Formula & Symmetry & Case & Theory & Remark & Result \\
\hline
In$_{3}$P$_{2}$As & Cm & - & GFN1-xTB (tight binding) & without LO-TO splitting & highest Γ-point phonon frequency 341 cm⁻¹ \\
monoclinic Ga2S3 & Cc & - & DFT-PBEsol & doubtful & hole conductivity effective mass (directional harmonic mean) 0.686 m0 \\
BaSrZrTiO6 & Pmm2 & - & DFT-HSE06 & - & calculated minimum direct energy gap 3.972 eV \\
TaSnTiS$_{6}$ & P3m1 & -1% equibiaxial strain in (0001) & PBE+D3(BJ) & - & mean atomic volume 19.4 Å³/atom \\
InCuPt$_{2}$ & P4/mmm & - & DFT-PBE & - & mean atomic volume 15.9 Å³/atom \\
Al2Ga6Te3Se3S2 & Pm & at 4.5 GPa & r2SCAN+D3(BJ) & - & calculated minimum direct energy gap 0.964 eV \\
Zr$_{2}$CuLaO$_{6}$ & P4/mmm & - & HSEsol & - & calculated minimum direct energy gap 2.596 eV \\
MoW$_{3}$Se$_{2}$Te$_{6}$ & Pm & -4.5% biaxial strain parallel to (001), zero out-of-plane strain & r2SCAN+D3(BJ) & - & calculated band gap 0.00 eV \\